Simulation summary

Within PBEsol, wurtzite Al0.83Sc0.17N with O on 6.25% of the anion sites and compensating vacancies on 2.08% of the cation sites (stress-free, one quasi-random Al39Sc8N45O3 cell) (remark: the same calculation in r2SCAN+rVV10 missed its lab check) is found to have an electromechanical coupling factor kt² of 16.6 %.